clean Mo(110), reaction AcOH → C2H3O* + O* + H* (in which further bonds part too; AcOH = acetic acid), cell footprint 1.12 nm², gas pressure set to 10 Pa
functional: transition-state theory on r2SCAN+rVV10
remark: this method missed its lab check on sticking probabilities; the adsorbed molecule has a nearly broken bond
Arrhenius activation energy of the reaction from the adsorbed state (250 °C): 0.37 eV
log10 of the prefactor of the reaction from the adsorbed state in s⁻¹ (250 °C): 13.1
log10 of the rate constant of the reaction from the adsorbed state in s⁻¹ (250 °C): 9.6

Te on Se's site in free-standing monolayer 2H-MoSe2
functional: r2SCAN+rVV10
most stable charge with Fermi level in mid gap: 0.00 e

Ru(dmbd) adsorbed on Ru(0001), dmbd: 2,3-dimethylbutadiene
functional: r2SCAN+rVV10//rev-vdW-DF2
remark: the same calculation in rev-vdW-DF2 missed its lab check
formation energy (against Ru(s), CH4(g) and H2(g)): 5.17 eV

reaction CH3OH* → CH3* + OH* on Rh(111) precovered with 1.9 acac per nm², 1.57 nm² cell, acac: acetylacetonate
functional: r2SCAN+rVV10//rev-vdW-DF2
remark: not checked against measurements; the slab's lower magnetic state isn't used
reaction energy (each species adsorbed separately): -0.13 eV